Within r2SCAN, the (10-10) surface of Fe5Sn (space group P-3m1) (3.5 Å film) is found to have a net moment of 2.49 μB per atom. Within evGW@r2SCAN, a neutral tellurium-site vacancy (site 3 of 3) in rhombohedral ordered Mg<sub>0.25</sub>Cd<sub>0.75</sub>Se<sub>0.25</sub>Te<sub>0.75</sub> (space group R3m) (32-atom cell) is found to have a calculated widest gap near the Fermi level of 1.506 eV and a calculated gap between filled and empty levels of 1.506 eV.